| formula | symmetry | system | theory | remark | surface energy σ [J/m^2] |
|---|---|---|---|---|---|
| (110) zinc-blende GaSb surface | - | 11.0 Å thick film | PBE+D3(BJ) | doubtful: it includes the strain energy of another functional's geometry | 0.67 |
| (010) BaSSe surface | Cc, No. 9 | 7.4 Å thick film | DFT-PBE | - | 0.54 |
| (112̄0) Cu₅Ni₂ surface | R3̄m, No. 166 | 5.1 Å thick film | DFT-PBE | - | 1.82 |
| (112̄0) CGeSi₂ surface | P3m1, No. 156 | 3.4 Å thick film | DFT-PBEsol | - | 0.52 |
| (100) CaMnSi surface | P4/nmm, No. 129 | 9.7 Å thick film | DFT-PBE | doubtful: it includes the strain energy of another functional's geometry | 1.28 |
| (001) ClTl surface | Fm3̄m, No. 225 | 13.1 Å thick film | PET-OMAD-S (machine-learned potential) | - | 0.07 |
| (112̄0) C₂SiTa surface | R3m, No. 160 | 8.0 Å thick film | PET-OMat-S (machine-learned potential) | - | 1.88 |
| (101) ordered Al₀.₅In₀.₅ surface | P4/mmm, No. 123 | 10.3 Å thick film | DFT (LDA) | doubtful: it includes the strain energy of another functional's geometry | 0.61 |
| (010) BiNaS₂ surface | Fdd2, No. 43 | 8.8 Å thick film | DFT (LDA) | doubtful | 0.46 |
| (111) Cu3Au-type CdPt₃ surface | - | 4.6 Å thick film | DFT-r2SCAN | - | 1.43 |
| (112̄0) Al₃C₃Zn surface | R3m, No. 160 | 6.8 Å thick film | DFT-PBEsol | - | 1.92 |
| (100) O₅Ta₂ surface | Cmmm, No. 65 | 9.7 Å thick film | PW91 | doubtful: it includes the strain energy of another functional's geometry | 0.77 |